DFT results

Compound  System  Method  Mean Zn-C bond length [Å]  Mean Zn-N bond length [Å]  Shortest intermolecular C-H contact [Å]  Shortest intermolecular H-H contact [Å]  Shortest intermolecular N-H contact [Å]  Shortest intermolecular Zn-C contact [Å]
solid Zn(C8H17N2)2 (C8H17N2 has SMILES C=C([N-]N(C)C)C(C)(C)C)  molecular solid crystallizing in P-1, primitive cell containing 2 formula units  rev-vdW-DF2  2.007  2.236  2.74  2.25  2.95  3.84